compound & symmetry & theory & result \\
\hline
monoclinic Ni$_{2}$Cu$_{5}$Zn$_{5}$ & C2/m & r²SCAN & interband imaginary permittivity ε″ at 3 eV 9.6; interband imaginary permittivity ε″ at 5 eV 7.3 \\
monoclinic KTlBeBr$_{4}$ & P2$_{1}$/m & r2SCAN+rVV10 shifted to the HSE06 gap & refractive index n (λ → ∞) 1.89; ion-clamped dielectric constant 3.58; refractive index n (λ = 589 nm) 1.94; long-wavelength birefringence 0.032; birefringence (λ = 589 nm) 0.037; Abbe no. 27 \\
monoclinic C$_{10}$H$_{6}$Cl$_{4}$O$_{2}$P$_{2}$ & P2$_{1}$ & r2SCAN+rVV10 & energy offset between the first and second valence bands 0.00 eV \\
monoclinic MgPd$_{3}$Al$_{9}$ & C2/m & r²SCAN & electronic density of states at the Fermi level N(E$_{F}$) 0.25 per eV per atom \\